Computed values

Q: What does rev-vdW-DF2//PBE0-D3(BJ) give for the gas-phase reaction AlH2(iPr-amd) → AlH2(CH3) + CH3CH(CH3)NCNCH(CH3)CH3 (iPr-amd: N,N'-diisopropylacetamidinate) (remark: not checked against measurements)?
A: The reaction enthalpy at 298 K is 252.9 kJ/mol.

Task: estimate the r2SCAN meta-GGA result for a Zn atom (bonded to 4 O; 3.92 Å from the defect) at interstitial H (charge -1; as H on metal; nearest metals Ga at 1.5 Å, Zn at 2.2 Å, Zn at 2.3 Å, Zn at 2.9 Å and Zn at 3.4 Å) in amorphous Ga-Zn oxide (Ga:Zn = 1:2) (remark: such values missed their lab check; a learned potential made the glass; usually not the lowest form at this charge).
Answer: quadrupole coupling C_Q of ⁶⁷Zn -12.7 MHz and field-gradient asymmetry η 0.62

Q: What does r2SCAN + a Boltzmann size-effect model give for LuPd2Si2 (I4/mmm) (single-crystalline, (110) top surface, in-plane current with I ⟂ [1-11], specularity parameter p = 0 at all surfaces) (remark: not checked against measurements; its bulk resistivity comes from a calculation that missed its lab check)?
A: The thin-film resistivity at 295 K (5 nm thick) is 28.6 μΩ cm, the thin-film resistivity at 295 K (10 nm thick) is 23.8 μΩ cm and the thin-film resistivity at 295 K (20 nm thick) is 21.2 μΩ cm.

Task: estimate the r2SCAN meta-GGA result for Li-Nb co-doped wurtzite GaN with 12.5% Li and 12.5% Nb on the cation sites (single-domain, fully relaxed Ga36Li6Nb6N48 supercell, one special quasi-random structure) (remark: not checked against measurements; the gap is narrow, which makes responses unsure; functionals disagree widely).
Answer: piezoelectric constant e33 -0.49 C/m²

Task: estimate the transition-state theory on rev-vdW-DF2//r2SCAN+rVV10 result for the reaction CHO2* → CHO* + O* at a full inhibitor layer of HCOOH (bound by HCOOH → CHO2* + ½ H2; 7.6 per nm²) on bare Ru(0001) (1.57 nm² cell) (remark: r2SCAN+rVV10 missed its lab check on layers' densities and losses; a higher saddle may lie on the way; with estimated vibrations).
Answer: log10 of the rate constant of the forward reaction in s⁻¹ (250 °C) -4.5

Task: estimate the r2SCAN meta-GGA result for the midpoint of the 1/6[11-2](111) slip path in a random fcc Au0.917Pt0.083 alloy (without solute segregation) (remark: not checked against measurements).
Answer: generalized stacking fault energy 92.1 mJ/m²

Task: estimate the HISS result for oxygen vacancy with incorporated fluorine near the interface between amorphous SiO2 and the amorphous InGaZnO4 beneath it (in the amorphous InGaZnO4, 1.2 Å away from interface 2) (remark: one site in one model; includes a wider rearrangement of the stack; a lower structure may be missing; not checked against measurements).
Answer: passivation reaction energy (negative if exothermic) exchanging atoms with F2 molecules (Fermi level at mid-gap of amorphous InGaZnO4) -3.81 eV and passivation reaction energy (negative if exothermic) from HF, releasing 1/2 H2 (Fermi level at mid-gap of amorphous InGaZnO4) -0.77 eV

Q: What does PBEsol (partly with r2SCAN force constants) + T-matrix and Boltzmann transport give for Fe substituting for In in bixbyite In2O3 (Ia-3) (S6-symmetric In site, charge +2, 3 unpaired electrons, no free-carrier scattering, 1e20 defects/cm³) (remark: the same calculation in r2SCAN missed its lab check on dopants that give free carriers; leaves out scattering by the defect's spin or reorientation; the change in the bonds probably reaches beyond the atoms calculated)?
A: The lattice thermal conductivity at 300 K (with only the defect's mass change) is 12.5 W/(m K).

Q: What does optB88-vdW//rev-vdW-DF2 give for the reaction H2O* + O* → 2 OH* on W(110) (remark: the same calculation in rev-vdW-DF2 missed its lab check; a lower minimum lies just before the saddle)?
A: The activation barrier from the separately adsorbed reactants is 0.39 eV.

Q: What does PBE0-D3(BJ)/SMD//B3LYP-D4 give for the aqueous cleavage of the Si-C bond of Si(CH2SiH3)(OH)2-CH2SiH3 (a cluster model of SiC or SiCO) by water (3 further explicit waters, in pure water, an alternative to the lowest path found, associative path) (remark: this method missed its lab check)?
A: The Gibbs energy barrier at 25 °C (largest rise from the reactants or any minimum reached first) is 182.9 kJ/mol.

Q: What does ωB97M-V//ωB97X-D3(BJ) give for F atom loss from gas-phase XeF4⁻ to give XeF3⁻ (remark: not checked against measurements; unsure, as CCSD(T) disagrees)?
A: The dissociation energy at 0 K is 1.34 eV.

Task: estimate the ωB97M-V/C-PCM//B3LYP-D4 result for the aqueous cleavage of the Ge-Si bond of GeH2(SiH3)-SiH3 (a cluster model of SiGe) by water (helped by F⁻) (3 further explicit waters, etchant at 1 mol/L, direct path with no adduct) (remark: this method missed its lab check; rough, as its top isn't a saddle; ωB97M-V's barriers for Ge and SiGe are far above those from measured etch rates).
Answer: Gibbs energy barrier at 25 °C (largest rise from the reactants or any minimum reached first) 167.4 kJ/mol and log10 of the Eyring rate per bond in s⁻¹ (25 °C, 1 mol/L of etchant) -16.5

Task: estimate the DFT (PBEsol) result for TiO2 (anatase, 8 f.u.) with V on 2 of the Ti sites and N on 2 of the O sites (lowest-energy configuration found, zero stress, space group P21) (remark: not checked against measurements).
Answer: lowest zone-center optical phonon (24-atom cell, no LO-TO splitting) 77 cm-1 and highest zone-center optical phonon (24-atom cell, no LO-TO splitting) 1007 cm-1

Task: estimate the DFT-LDA result for Gd-substituted wurtzite AlN (8.33% cation-site substitution) ((0001) film, biaxial strain ε = +3%, one quasi-random cation arrangement in an Al44Gd4N48 cell) (remark: not checked against measurements).
Answer: lattice constant a 3.246 Å and lattice constant c 4.879 Å

Q: What does scalar-relativistic Hartree-Fock give for an isolated pair of neutral La and Hf atoms (lowest electronic state found, relative to the separate atoms) (remark: not checked against measurements; lacks spin-orbit coupling, which matters here)?
A: The interaction energy (1.1 Å apart) is 204.2 eV, the interaction energy (1.2 Å apart) is 135.1 eV, the interaction energy (1.3 Å apart) is 90.84 eV, the interaction energy (1.4 Å apart) is 61.17 eV, the interaction energy (1.5 Å apart) is 41.47 eV and the interaction energy (1.6 Å apart) is 27.99 eV.

Task: estimate the r2SCAN meta-GGA result for V_O defect in amorphous InGaZnO4 generated with a cooling rate of 3 K/ps (mean over O sites coordinated by 1 Ga and 3 Zn) (remark: a learned potential made the glass; not checked against measurements).
Answer: energy relative to the average O site (charge +2) -0.07 eV

Task: estimate the r2SCAN+rVV10 on rescaled r2SCAN geometries result for F trapped at a vacancy of Si in Ni3Si (Pm-3m) (F next to 12 Ni, including the vacancy's formation, F taken from HF with release of H2, removed Si referred to the pure element) (remark: not checked against measurements; it has a very soft mode at the vacancy, so its vibrations are rough).
Answer: solution energy (with zero-point energy from r2SCAN) 5.27 eV

Q: What does r2SCAN+rVV10 give for Pca2₁ Hf0.5Zr0.5O2 with 12.5% Ce on the cation sites ((001) film, biaxial strain ε = +2%, one quasi-random cation arrangement in a Hf14Zr14Ce4O64 cell)?
A: The effective coordination number of Ce is 6.7, the mean bond length of Ce is 2.285 Å, the effective coordination number of Hf is 6.6, the mean bond length of Hf is 2.147 Å, the effective coordination number of Zr is 6.6 and the mean bond length of Zr is 2.158 Å.

Task: estimate the HSE06 on r2SCAN+rVV10 geometries result for a bilayer of GaSe-type In2SSe (Se-In-In-S from the bottom) on InSe in AbbA CaaC stacking (bottom-up stacking notation, uppercase anions, strained into a commensurate 1×1 cell) (remark: not checked against measurements).
Answer: computed band gap 1.94 eV

Q: What does binary-encounter-Bethe (BEB) theory on Hartree-Fock orbitals with an ωB97M-V threshold give for gaseous CH3CHF (name: 1-fluoroethyl radical) (remark: not checked against measurements)?
A: The electron energy at the peak of the ionization cross section is 88 eV.

Task: estimate the r2SCAN+SOC result for SrPdIn4 (Cmcm) (crystal structure from r2SCAN, cell edges a, c, b in order of increasing length).
Answer: ballistic conductance per area (across the (001) plane) 0.399 ×10¹⁵ S/m², ballistic conductance per area (across the (100) plane) 0.516 ×10¹⁵ S/m², ballistic conductance per area (across the (010) plane) 0.363 ×10¹⁵ S/m², ballistic conductance per area (across the (110) plane) 0.510 ×10¹⁵ S/m², ballistic conductance per area (across the (101) plane) 0.483 ×10¹⁵ S/m² and ballistic conductance per area (across the (011) plane) 0.406 ×10¹⁵ S/m²

Task: estimate the a collision-limit estimate on PBE0-D3(BJ) result for the gas-phase reaction HfCp2Me2 → HfCpMe2 + Cp (remark: not checked against measurements).
Answer: log10 of an upper bound on the high-pressure rate constant in s⁻¹ (200 °C) -24.6, log10 of an upper bound on the high-pressure rate constant in s⁻¹ (300 °C) -16.6 and log10 of an upper bound on the high-pressure rate constant in s⁻¹ (400 °C) -10.9

Q: What does ωB97M-V//ωB97X-D3(BJ) give for the Co(CO)2(NO) + PH3⁺ product channel in the gas-phase dissociation of Co(CO)2(NO)(PH3)⁺ (remark: not checked against measurements; spin-contaminated)?
A: The dissociation energy at 0 K is 3.87 eV.

Q: What does HSE06 hybrid DFT give for Pca2₁ HfO2 with 6.25% Ce on the cation sites (zero pressure, one Hf30Ce2O64 SQS) (remark: not checked against measurements)?
A: The Hill bulk modulus is 217 GPa and the Hill shear modulus is 113 GPa.

Task: estimate the rev-vdW-DF2//r2SCAN+rVV10 result for the reaction Zr(CH3)2* + 2 F* → Zr vacancy + ZrF2(CH3)2(g) at a top Zr atom (originally bonded to already come out onto the surface, 6.4 Å from its site, and has 6 F) on fluorinated monoclinic ZrO2(-111), with 18.0 F per nm² (in a rebuilt form of the surface, 1.33 nm² cell) (remark: not checked against measurements; includes a rearrangement of the surface; the surface has many rebuilt forms, and lower ones may exist; the surface is metastable, as it has a lower form).
Answer: desorption energy of the etch product 1.57 eV

Task: estimate the ωB97M-V//ωB97X-D3(BJ) result for the gas-phase bond fission of LaCl3(NH3) yielding LaCl2(NH3) + Cl (remark: not checked against measurements).
Answer: bond dissociation energy at 0 K 5.67 eV

Task: estimate the r2SCAN meta-GGA result for W-for-Ta substitution in amorphous Ru50Ta50 (avg. over sites) (remark: not checked against measurements; a learned potential made the glass; only 2 sites gave a value; sites were chosen for an easy hop of the host's atom).
Answer: barrier to hop into a neighbouring Ta vacancy 1.34 eV

Q: What does r2SCAN meta-GGA give for the Ni vacancy on Al-terminated D513 Ni2Al3(10-10) (most stable termination, unreconstructed) (remark: not checked against measurements; its lowest form is Al vacancy plus Al on Ni's site; a lower path may exist)?
A: The Vineyard attempt frequency (along [010]) is 170 THz and the magnitude of the saddle's imaginary frequency (along [010]) is 2.3 THz.

Q: What does r2SCAN+rVV10//rev-vdW-DF2 give for MoBr4 adsorbed on the Si-terminated (10-11) surface of hexagonal MoSi2 (remark: the same calculation in rev-vdW-DF2 missed its lab check; the surface itself rearranges)?
A: The adsorption energy (negative if bound) is -3.30 eV and the formation energy (against Mo(s), HBr(g) and H2(g)) is -4.53 eV.

Q: What does PBEsol ΔSCF on r2SCAN+rVV10 geometries give for a Cl atom (bonded to Hf of the surface) of reacted SOCl2 (split into ClOS (on Hf and O) and Cl (on Hf)) on hydroxylated monoclinic HfO2(-111) surface (2.3 terminal OH/nm², 2.3 bridging OH/nm²) (θ = 0.76 nm⁻²) (remark: its lab check passed, but had no case like this; other products may be lower)?
A: The core-level Cl 2p3/2 binding energy (from the vacuum level of the adsorbate-free surface, calibrated to one measured line) is 203.26 eV.

Q: What does r2SCAN meta-GGA give for an O atom (bonded to 2 In and 2 Zn at 1.93 to 2.37 Å) in amorphous In-Zn oxide (In:Zn = 1:1) (defect-free, quenched sample 3) (remark: such values missed their lab check; a learned potential made the glass)?
A: The quadrupole coupling C_Q of ¹⁷O is -1.63 MHz and the field-gradient asymmetry η is 0.55.

Q: What does r2SCAN ΔSCF give for Si substituting for B in zinc blende BN (charge +1, atom: N with 3 B at 1.57 Å and 1 Si at 1.68 Å, 1.7 Å from the defect) (remark: such values missed their lab check)?
A: The core-level N 1s binding-energy shift (relative to the perfect crystal) is 1.03 eV, the initial-state part of the N 1s shift (relative to the perfect crystal) is 1.00 eV and the final-state (screening) part of the N 1s shift (relative to the perfect crystal) is 0.03 eV.